{"formula": "C5H8LiNO4", "sg": "P1", "xc": "r2SCAN+rVV10 shifted to the HSE06 gap", "n∞": 1.61, "ε∞": 2.58, "refractive index n (λ = 589 nm)": 1.62, "long-wavelength birefringence": 0.066, "Δn at 589 nm": 0.070, "Abbe number Vd": 64}
{"formula": "monoclinic MgHF3", "sg": "P2_1/m", "xc": "r2SCAN+rVV10 shifted to the HSE06 gap", "n∞": 1.35, "ε∞": 1.83, "refractive index n (λ = 589 nm)": 1.36, "long-wavelength birefringence": 0.064, "Δn at 589 nm": 0.064, "Abbe number Vd": 130}
{"formula": "rhombohedral TaV2MoO6", "sg": "R3", "xc": "r2SCAN+U shifted to the HSE06 gap", "n∞": 2.49, "ε∞": 6.18, "refractive index n (λ = 589 nm)": 2.88, "long-wavelength birefringence": 0.057, "Δn at 589 nm": 0.023, "energy at which direct absorption first reaches 1 per micrometre [eV]": 2.23}
{"formula": "rhombohedral Rb2U3RuO12", "sg": "R-3m", "xc": "r2SCAN shifted to the HSE06 gap", "n∞": 2.15, "ε∞": 4.60, "refractive index n (λ = 589 nm)": 2.32, "long-wavelength birefringence": 0.111, "Δn at 589 nm": 0.170, "energy at which direct absorption first reaches 1 per micrometre [eV]": 2.11}